Computed values

* trirutile Cr2TeO6, (110)-oriented surface: r2SCAN+U ionization potential 6.9 eV
* tetragonal Pd4SrSi2 [P4_2/mnm]: r2SCAN incompressibility 132 GPa